| Formula | Space group | System | Theory | Mean atomic volume [Å³ per atom] |
|---|---|---|---|---|
| W5Co | Cmmm | uniaxial strain ε = -0.75% along [100] | PBEsol | 14.9 |
| Sr4Au6AlGa | Fmm2 | - | PBEsol | 24.5 |
| V8CrMo | C2/m | - | r2SCAN | 13.3 |
| Pb3Hg3S4Te2 | P3m1 | - | r2SCAN+rVV10 | 33.5 |